Simulation summary

crystal & symmetry & method & result & measured \\
\hline
monoclinic Mo2Dy5O12 & C2, #5 & r²SCAN+U & elastic stiffness constant C44 55.2 GPa; elastic stiffness constant C55 82.0 GPa; elastic stiffness constant C66 57.2 GPa; elastic stiffness constant C15 -3.3 GPa; elastic stiffness constant C25 -6.9 GPa; elastic stiffness constant C35 -1.5 GPa & - \\
GeSbSe & Pnna & HSE06 & calculated band gap 1.71 eV & - \\
tetragonal Bi3La2Ca4O2 & I4/mmm, #139 & r²SCAN+rVV10 & 6p orbital population per Bi atom (occupied states) 4.4; normalized first moment of the occupied Bi 6p projected density of states about EF -2.72 eV; 2p orbital population per O atom (occupied states) 5.2; normalized first moment of the occupied O 2p projected density of states about EF -5.09 eV & - \\
Ir2MoGa & P4/mmm & r2SCAN & D(EF) with spin-orbit interaction 0.33 per eV per atom & - \\
monoclinic In3Ba2Ge & Cm, #8 & r2SCAN & Im ε_inter at ħω = 0.5 eV 25; Im ε_inter at ħω = 0.75 eV 24; Im ε_inter at ħω = 1 eV 20; Im ε_inter at ħω = 1.25 eV 21; Im ε_inter at ħω = 1.5 eV 19; Im ε_inter at ħω = 2 eV 20 & - \\
tetragonal Pd2Mg9La & I41/amd, #141 & r2SCAN & unscreened plasma frequency 2.85 eV; Fermi-surface rms average of vF 3.23 ×10⁵ m/s; bulk resistivity × electron mean free path 22.1 ×10⁻¹⁶ Ω m²; minimum plasma frequency 2.64 eV; plasma frequency along the direction where it is highest 2.94 eV; resistivity–mean free path product along the best axis 21.1 ×10⁻¹⁶ Ω m² & - \\
tetragonal AlRu2As & P4/mmm, #123 & r2SCAN & Ru–Al nearest-neighbor distance 2.60 Å; Ru–As nearest-neighbor distance 2.60 Å & - \\
monoclinic FePO4·2H2O & P21/c, #14 & r²SCAN+U & 3d orbital population per Fe atom (occupied states) 5.6; VBM-referenced center of mass of the occupied Fe 3d partial DOS -5.56 eV; 1s orbital population per H atom (occupied states) 0.3; VBM-referenced center of mass of the occupied H 1s partial DOS -6.80 eV; 3p orbital population per P atom (occupied states) 1.0; VBM-referenced center of mass of the occupied P 3p partial DOS -4.79 eV & - \\
cubic Fe2MgO4 & Fd-3m, #227 & r²SCAN+U shifted to the HSE06 gap & refractive index extrapolated to infinite wavelength 2.05; high-frequency relative permittivity 4.19; index of refraction at 589 nm 2.13; V-number 16; photon energy at which the direct absorption coefficient reaches 1 μm⁻¹ 3.13 eV; calculated E_onset − Eg 0.20 eV & refractive index = 2.34 (spinel, at 589 nm) \\
C18H12F4MnN2O6 & P-1 & r²SCAN+rVV10 & H–O nearest-neighbor distance 0.98 Å; H–C nearest-neighbor distance 1.08 Å; C–O nearest-neighbor distance 1.25 Å; C–F nearest-neighbor distance 1.34 Å; N–C nearest-neighbor distance 1.34 Å; NN C–C separation 1.38 Å & - \\
monoclinic SnLiRbTe2 & C2/m, #12 & r²SCAN+rVV10 & VBM-referenced center of mass of the occupied Te 5s partial DOS -10.47 eV; 5p orbital population per Te atom (occupied states) 4.8; VBM-referenced center of mass of the occupied Te 5p partial DOS -1.79 eV & - \\
Sr2Pd4SnSi3 & P-4m2 & r2SCAN & mean Bader charge on strontium atoms 1.40 e; mean Bader charge on palladium atoms -0.88 e; mean Bader charge on tin atoms 0.31 e; mean Bader charge on silicon atoms 0.13 e & - \\
triclinic PbBiO5P & P-1, #2 & r2SCAN & 6s orbital population per Pb atom (occupied states) 1.9; VBM-referenced center of mass of the occupied Pb 6s partial DOS -4.85 eV; 6p orbital population per Pb atom (occupied states) 0.8; VBM-referenced center of mass of the occupied Pb 6p partial DOS -3.19 eV; 6s orbital population per Bi atom (occupied states) 1.7; VBM-referenced center of mass of the occupied Bi 6s partial DOS -8.00 eV & - \\
hexagonal AlMn3Ti2 & P63/mmc, #194 & r2SCAN & ρλ product along the least favorable axis 25.5 ×10⁻¹⁶ Ω m² & - \\
trigonal Cd2CaAs2 & P-3m1, #164 & r2SCAN & mean Bader atomic volume of calcium 14.5 Å^3; mean Bader atomic volume of cadmium 21.4 Å^3; mean Bader atomic volume of arsenic 31.9 Å^3 & - \\
orthorhombic InBa3As3 & Cmce, #64 & HSE06 & calculated band gap 1.09 eV & - \\
tetragonal Cu3GeS4 & I-42m, #121 & r2SCAN & 450 nm reflectance 19 %; 550 nm reflectance 24 %; 633 nm reflectance 19 %; 650 nm reflectance 18 % & - \\
tetragonal RhNi3Sr2As4 & P-4m2, #115 & r2SCAN & 4p orbital population per As atom (occupied states) 3.9; normalized first moment of the occupied As 4p projected density of states about EF -3.87 eV & - \\
hexagonal InAg2Ba & P63/mmc, #194 & r2SCAN & bare Drude plasma energy 4.70 eV; lowest bare plasma energy over all polarisations 2.40 eV; lowest-energy plasmon 8.06 eV; negative of the ratio of the real to the imaginary part of the permittivity at 633 nm 0.50; αs (opaque sample) 38 %; T_vis of a 10 nm film 46 % & - \\
orthorhombic CoCaSi4O10 & Ccce, #68 & r²SCAN+U & Nv at 300 K 6.6e+20 cm⁻³; VB1–VB2 splitting in the spin channel of the VBM 0.00 eV; energy separation between the spin-up and spin-down valence-band maxima 0.33 eV & - \\
monoclinic Sn2NiMg2 & C2/m, #12 & r2SCAN & average volume per atom 20.7 A^3/atom & - \\
triclinic C20H16Cl4 & P-1, #2 & HSE06 & calculated minimum direct band gap 4.74 eV; calculated band-gap energy (incl. SOC) 4.72 eV & - \\
hexagonal GaV4MgC2 & P-6m2, #187 & r2SCAN & absorption cross section per unit volume of a small sphere in water from 400 to 700 nm 13 μm²/μm³; absorption cross section per unit volume of a small sphere in water from 700 to 1350 nm 5.8 μm²/μm³ & - \\
rhombohedral NpUO4 & R-3m, #166 & r²SCAN+U & Np–O nearest-neighbor distance 2.35 Å; U–O nearest-neighbor distance 2.36 Å & - \\